DFT results

Task: estimate the r2SCAN+rVV10 with HSE06 band edges result for the NbSe2 (0001) (P6_3/mmc)/As2Te3 (100) (C2/m) contact (remark: this method failed a lab check: a barrier's change between two metals on one substrate).
Answer: electron barrier height 0.611 eV and hole barrier height 0.0537 eV

Q: What does r2SCAN+rVV10 give for a LaPt2 (111) (Fd-3m)/Zr2InN (0001) (P6_3/mmc) junction?
A: The ideal work of separation is 3.35 J m⁻², the shortest distance across the interface is 2.79 Å and the contact potential difference V_CPD is -2.19 eV.

Task: estimate the r²SCAN result for Ta2VO6 (P42/mnm).
Answer: magnetization M 0.00 μB per atom

Task: estimate the r2SCAN+rVV10 result for an InAs (110) (F-43m)/ScNbO4 (110) (P2/c) junction.
Answer: ideal work of separation 0.469 J m⁻², shortest distance across the interface 2.10 Å and interface dipole barrier 0.520 eV

Q: What does r2SCAN+rVV10 with HSE06 band edges give for a GaN (110) (F-43m)/BaO2 (001) (I4/mmm) stack?
A: The valence band lineup (GaN measured from BaO2) is 0.801 eV and the conduction band lineup (GaN measured from BaO2) is -0.0525 eV.

Task: estimate the r2SCAN+rVV10 result for 1L-GaGeTe/1L-SnSe.
Answer: binding energy Eb 17.7 meV/Å², interfacial distance 3.54 Å and interfacial dipole step ΔV -0.111 eV

Task: estimate the r2SCAN+rVV10 with HSE06 band edges result for an InSb (110) (F-43m)/CdF2 (110) (Fm-3m) stack.
Answer: valence band lineup (InSb measured from CdF2) 4.96 eV

Q: What does HSE06 with r2SCAN's spin-orbit shift give for 1L-MoTeSe/1L-PtSeS?
A: The computed bandgap of PtSeS is 2.11 eV and the computed bandgap of MoTeSe is 1.59 eV.

Task: estimate the r2SCAN+rVV10 result for a HfO2 (100) (Pca2_1)/TaON (100) (P2_1/c) junction.
Answer: ideal work of separation 3.25 J m⁻², shortest distance across the interface 2.02 Å and interface dipole barrier -0.381 eV

Task: estimate the r2SCAN+rVV10 result for an IrGe (011) (Pnma)/Ru (0001) (P6_3/mmc) junction, lattice match 2.
Answer: ideal work of separation 3.53 J m⁻², shortest distance across the interface 2.34 Å and contact potential difference V_CPD -0.326 eV

Q: What does r2SCAN+rVV10 give for a MgCN2 (01-12) (R-3m)/ZnO (10-10) (P6_3mc) junction?
A: The ideal work of separation is 1.55 J m⁻², the shortest distance across the interface is 2.07 Å and the interface dipole barrier is -0.449 eV.

Q: What does r2SCAN+rVV10 give for a NbSe2 (0001) (P6_3/mmc)/NbB2 (0001) (P6/mmm) junction, lattice match 3?
A: The ideal work of separation is 2.59 J m⁻², the shortest distance across the interface is 2.55 Å and the contact potential difference V_CPD is 1.20 eV.

Q: What does r2SCAN+rVV10 with HSE06 band edges give for 1L-SbI3/1L-In2Se3-tet (remark: this method failed a lab check: barrier for holes)?
A: The valence band lineup (In2Se3-tet measured from SbI3) is 0.946 eV.

Task: estimate the r2SCAN+rVV10 with HSE06 band edges result for a SrF2 (111) (Fm-3m)/CaSO4 (100) (Cmcm) stack.
Answer: valence band lineup (SrF2 measured from CaSO4) -0.621 eV and conduction band lineup (SrF2 measured from CaSO4) 0.232 eV

Q: What does r2SCAN+rVV10 with HSE06 band edges give for Pmmn RuB2(110) on P63mc GaN(11-20) (remark: this method failed a lab check: a barrier's change between two metals on one substrate)?
A: The electron barrier height is 0.896 eV and the hole barrier height is 2.30 eV.

Q: What does r2SCAN+rVV10 give for 2L-SnCPH3O3 (remark: this method failed a lab check: normal stiffness)?
A: The out-of-plane interlayer stiffness is 36.2 GPa/nm.

Task: estimate the r2SCAN+rVV10 result for Pbam Pb3O4(100) on Fd-3m Ge(110).
Answer: ideal work of separation 1.83 J m⁻², shortest distance across the interface 1.77 Å and interface dipole barrier 0.536 eV

Task: estimate the r2SCAN+rVV10 result for a Cr2O3 (01-12) (R-3c)/B6O (01-12) (R-3m) junction.
Answer: ideal work of separation 2.22 J m⁻², shortest distance across the interface 1.46 Å and interface dipole barrier -1.05 eV

Q: What does HSE06 + SOC give for Ga0.125Al0.875As/AlAs, coherently strained to (110)-oriented AlAs?
A: The conduction band lineup (AlAs measured from Ga0.125Al0.875As) is -0.0676 eV, the valence band lineup (Ga0.125Al0.875As measured from AlAs) is 0.0764 eV, the computed bandgap of Ga0.125Al0.875As is 1.98 eV and the computed bandgap of AlAs is 1.99 eV.

Q: What does r2SCAN+rVV10 give for a Dy2O3 (110) (Ia-3)/Cs2SnCl6 (110) (Fm-3m) junction?
A: The ideal work of separation is 0.320 J m⁻², the shortest distance across the interface is 2.75 Å and the interface dipole barrier is -0.599 eV.

Task: estimate the r2SCAN+rVV10 result for the LaScO3 (100)–Os (0001) interface (remark: this method failed a lab check: a work of adhesion's change between two substrates).
Answer: ideal work of separation 1.69 J m⁻², work of adhesion Wad (at most 2γ_metal) 1.69 J m⁻² and wetting angle 122 °

Q: What does r²SCAN give for a 4H-SiC channel with an a-Y2Zn2O5 dielectric (remark: a learned potential made the glass)?
A: The density ρ of the insulating film is 5.14 g/cm^3 and the ε_inf (insulator) is 3.82.

Task: estimate the r2SCAN+rVV10 result for the YF3 (010)–W (110) interface (remark: this method failed a lab check: a work of adhesion's change between two substrates).
Answer: ideal work of separation 0.640 J m⁻², work of adhesion Wad (at most 2γ_metal) 0.642 J m⁻² and wetting angle 147 °

Q: What does r2SCAN+rVV10 give for a Ni3Se2 (10-11) (R32)/Ni3B (010) (Pnma) junction?
A: The ideal work of separation is 2.78 J m⁻², the shortest distance across the interface is 2.15 Å and the contact potential difference V_CPD is -0.289 eV.